Calculated properties

Q: What does PBEsol give for a (11-20) slab of trigonal CdZn2S2Te (P3m1, No. 156) (film 10.2 angstroms in thickness)?
A: The E_vac − E_VBM is 5.37 eV.

Q: What does r2SCAN give for a neutral germanium vacancy (VGe) in orthorhombic Sr4Zn3Ge (Pmm2, No. 25) (vs. pure elements, 32 atoms/cell)?
A: The formation energy is 1.79 eV.

Q: What does HSE06 give for a neutral iridium antisite on the sodium site (IrNa) in cubic NaRaIrH6 (F-43m, No. 216) (36-atom supercell)?
A: The calculated HOMO-LUMO energy gap ΔE_HL is 2.077 eV, the total spin magnetic moment of the cell is 2 Bohr magnetons and the largest local magnetic moment (spin contribution) is 1.782 Bohr magnetons.

Q: What does r²SCAN+rVV10+SOC give for tetragonal Y2Ge2Bi (P4/mbm, No. 127)?
A: The near-Fermi-level density of states (DOS, window half-width ≈ 0.4 eV) is 0.508 states/eV per atom.

Q: What does r2SCAN give for a (010) film of Fe2Zr3Si4 (about 8 Å thick, orientation given in the ordered crystal's axes, with manganese in place of the outermost iron)?
A: The magnetic moment is 0.62 μB per atom.

Task: estimate the r2SCAN result for Au substituting for Zn in La2Pt3Zn2 (P21/m) (1 in 8).
Answer: unit-cell edge length a 4.147 angstrom, unit-cell edge length b 7.476 angstrom, lattice parameter c 9.776 angstrom, avg. dopant–NN distance (10 neighbors) 2.983 angstrom and relative change in volume per atom 0.761 %

Q: What does vdW-DF3-opt1 give for a (110) slab of half-Heusler TiIrAs (F-43m, No. 216) (film 4.2 angstroms in thickness)?
A: The E_vac − E_VBM is 4.27 eV.

Task: estimate the LDA result for monoclinic CsRb2Au3SbAs (Cm, No. 8) (remark: doubtful: it includes the strain energy of another functional's geometry).
Answer: excess enthalpy over a mechanical mixture of R-3m CsRb2Au3Sb2 and R-3m CsRb2Au3As2 5.956 meV/atom

Task: estimate the LDA result for a titanium-for-aluminum substitution (TiAl) in L21 Co2FeAl (site fraction 1/8) (remark: doubtful).
Answer: spin polarization near the Fermi level -38.06 %

Q: What does r²SCAN-L give for tetragonal Ti4NbRu5 (P4/mmm, No. 123) (remark: doubtful: it includes the strain energy of another functional's geometry)?
A: The ΔE_f is -0.67 eV per atom.

Q: What does HSE06 give for a phosphorus-for-nitrogen substitution (PN) (6-fold site) in monoclinic SrN (C2/m, No. 12) (site fraction 1/16)?
A: The near-Fermi-level density of states (DOS, window half-width ≈ 0.4 eV) is 0.313 states/eV per atom.

Q: What does r²SCAN+rVV10 give for a neutral K interstitial in K2PdNiH6 (P-3m1) (30-atom cell)?
A: The near-Fermi-level density of states (DOS, window half-width ≈ 0.4 eV) is 0.119 states/eV per atom.

Q: What does MACE-MPA-0+D3(BJ) (machine-learned potential) give for orthorhombic In2HfO5 (Cmcm, No. 63) (remark: without LO-TO splitting)?
A: The highest-frequency Γ mode without LO–TO splitting is 720 cm^-1.

Q: What does HSE06 give for the (100) surface of Sr2CdSb2 (Cmc21) (4.7 Å film)?
A: The E_vac − E_VBM is 4.18 eV.

Task: estimate the r²SCAN+rVV10 result for a neutral sulfur vacancy (VS) (next to 1 Cr and 2 Ta) in monoclinic Ta2CrS6 (C2/m, No. 12) (vs. pure elements, 36 atoms/cell) (remark: doubtful: the cell isn't fully relaxed).
Answer: formation energy 2.84 eV

Experiment gives ZnS (P63mc) a = 3.82, c = 24.96 Å (8H).
Task: estimate the r2SCAN result for 8H-ZnS.
Answer: unit-cell edge length a 3.809 angstrom and lattice parameter c 24.91 angstrom